Calculated properties

Compound; Space group; Theory; Unit-cell edge length a [Å]; Lattice parameter c [Å]; Mass density [g/cm^3]; Average nearest-neighbour interatomic distance [Å]; As–neighbour distance averaged over the 3 closest atoms [Å]
trigonal MoWAs₂Br₂; P3m1; r2SCAN+D3(BJ); 3.277; 13.18; 7.983; 2.565; 2.550